baddeleyite-type HfO<sub>2</sub>, pair made of a W substitutional on Hf and a missing O atom, charge -1, spin 3/2, on the O site with 3 Hf at a mean 2.08 Å, about C1 symmetry, nucleus: O with 3 Hf at 2.08 to 2.14 Å, 2.82 Å from the atom with the most spin
functional: r²SCAN on HSE06 geometries
remark: in a test radical the isotropic part was over 25% off the all-electron value
¹⁷O hyperfine coupling (A<sub>xx</sub> + A<sub>yy</sub> + A<sub>zz</sub>)/3: -6.03 MHz
electron–nuclear dipolar coupling constant T for ¹⁷O (A∥ = A<sub>iso</sub> + 2T): -1.07 MHz

θ-Al<sub>2</sub>O<sub>3</sub> in C2/m, No. 12, pair made of a F substitutional on O and a Mg substitutional on Al, charge +1, spin 1/2, on the O site with 3 Al at a mean 1.83 Å and the Al site with 6 O at a mean 1.93 Å, about C1 symmetry, nucleus: O with 3 Al at 1.77 to 1.87 Å, 2.63 Å from the atom with the most spin
functional: HSE
remark: HSE06, which gave the structure, may spread the hole too far
¹⁷O hyperfine coupling (A<sub>xx</sub> + A<sub>yy</sub> + A<sub>zz</sub>)/3: -10.4 MHz
electron–nuclear dipolar coupling constant T for ¹⁷O (A∥ = A<sub>iso</sub> + 2T): -10.4 MHz
nuclear quadrupole coupling constant of ¹⁷O: 3.82 MHz
asymmetry parameter of the electric-field-gradient (EFG) tensor: 0.38
atomic spin population (Voronoi partitioning): 0.058 electrons
site-projected net spin of s character (PAW sphere): 0.002 electrons